Calculated properties

## breaking of the Si–O bond of Si(CH₃)₂–O by H₃PO₄ in aqueous solution, in the Si(CH₃)₂O(SiH₂O)₂ ring representing a low-k organosilicate, adduct-free direct pathway, 1 M etchant, 3 added explicit waters
PBE0-D3(BJ)/SMD//B3LYP-D4 results
remark: this method missed its lab check
Gibbs energy of the reactant complex relative to the separated reactants (25 °C): 27.2 kJ/mol
Gibbs energy of the transition state relative to the separated reactants (Si-O forms, Si-O breaks and 3 H transfers, 25 °C): 98.2 kJ/mol
Gibbs energy of the product complex relative to the separated reactants (25 °C): -0.3 kJ/mol

## the aqueous cleavage of the Si-O bond of Si(OSiH3)F2-OSiH3 (a cluster model of SiO2) by acid hydrolysis with H3O⁺, 1 further explicit water, etchant at 1 mol/L, associative path
DLPNO-CCSD(T)/CBS//B3LYP-D4 plus ωB97M-V/SMD solvation results
remark: this method missed its lab check; with so few waters the separated reactants lie too high, so the etchant seems too reactive
Gibbs energy of the reactant complex relative to the separated reactants (25 °C): 42.6 kJ/mol
Gibbs energy of the first intermediate relative to the separated reactants (adduct, 25 °C): 88.0 kJ/mol
Gibbs energy of the second transition state relative to the separated reactants (H transfer, 25 °C): 111.1 kJ/mol
Gibbs energy of the second intermediate relative to the separated reactants (adduct, 25 °C): 91.2 kJ/mol
Gibbs energy of the third intermediate relative to the separated reactants (adduct, 25 °C): 92.2 kJ/mol
Gibbs energy of the third transition state relative to the separated reactants (H transfer, 25 °C): 104.5 kJ/mol

## rupture of the Si–N bond of Si(NH₂)(OH)₂-N(SiH₃)₂ (a molecular model of silicon nitride) by the HF₂⁻ anion together with the NH₄⁺ cation in water, extra explicit H2O: 3, etchant: 1 mol/L, preassociated, mechanism: associative
PBE0-D3(BJ)/SMD//B3LYP-D4 results
remark: this method missed its lab check
Gibbs energy of the reactant complex relative to the separated reactants (25 °C): -4.9 kJ/mol
Gibbs energy of the first transition state relative to the separated reactants (Si-F forms, 25 °C): 24.9 kJ/mol
Gibbs energy of the first intermediate relative to the separated reactants (adduct, 25 °C): -18.2 kJ/mol
Gibbs energy of the second transition state relative to the separated reactants (Si-F forms, 25 °C): 22.9 kJ/mol
Gibbs energy of the second intermediate relative to the separated reactants (adduct, 25 °C): -13.1 kJ/mol
Gibbs energy of the third transition state relative to the separated reactants (H transfer, 25 °C): 5.2 kJ/mol

## In-N bond breaking by OH⁻(aq) in InN modeled as an In(OH)₂(H₂O)-NHIn(OH)₂(H₂O) cluster, microsolvated by 3 additional H2O, c(etchant) = 1 mol/L, bond hydrolysis
ωB97M-V/C-PCM//B3LYP-D4 results
remark: this method missed its lab check; includes the metal's uptake of water; the metal may hold too few waters; forms with a further bridge, which can be much lower, were left out
Gibbs energy of the reactant complex relative to the separated reactants (25 °C): -82.8 kJ/mol
Gibbs energy of the transition state relative to the separated reactants (In-N breaks and H transfer, 25 °C): -25.0 kJ/mol
Gibbs energy of the product complex relative to the separated reactants (25 °C): -89.9 kJ/mol